DFT-LDA run on VNb2CN2 (I4/mmm) finished: density of states within about 0.2 eV of the Fermi energy = 0.542 states/eV per atom